- tetragonal InPtRhHf in I-4m2: vdW-DF3-opt2 (remark: doubtful: it includes the strain energy of another functional's geometry) ΔHf -0.8 eV per atom
- tetragonal TiYPO in P4/nmm: rMS-RPBEl (remark: doubtful: it includes the strain energy of another functional's geometry) ΔHf -2.1 eV per atom